Simulation summary

Task: estimate the r2SCAN+rVV10 result for an NbOI2-type monolayer of NbOCl2 (at +4% biaxial strain, in a form with no polar shift, on the polar form's lattice) (remark: not checked against measurements).
Answer: E_rel (reference: polar structure) 353.06 meV per 8-atom cell

Q: What does HSE06 on r2SCAN+rVV10 geometries give for an NbOI2-type monolayer of NbOBr2 (at +2% biaxial strain, in a form with no polar shift, on the polar form's lattice) (remark: not checked against measurements)?
A: The E_rel (reference: polar structure) is 225.94 meV per 8-atom cell.